According to HSE06 on r²SCAN geometries, a Zn atom (bonded to 4 O at 1.94 to 2.02 Å) in amorphous Ga-Zn-O with Ga:Zn = 1:2 (pristine, quenched model 4) (remark: such values missed their lab check; a learned potential made the glass; the sign means little, as η is near 1) has a quadrupole coupling C_Q of ⁶⁷Zn of -15.7 MHz. According to DFT (r2SCAN), a Zn atom (bonded to 4 O; 3.90 Å from the defect) at an O vacancy (charge 0; the missing O was bonded to 1 Ga and 2 Zn; nearest metals Zn at 1.6 Å, Zn at 1.6 Å, Ga at 1.6 Å, Zn at 3.2 Å and Zn at 3.4 Å) in amorphous Ga-Zn oxide (Ga:Zn = 1:5) (remark: such values missed their lab check; a learned potential made the glass) has a quadrupole coupling C_Q of ⁶⁷Zn of 27.0 MHz and a field-gradient asymmetry η of 0.48.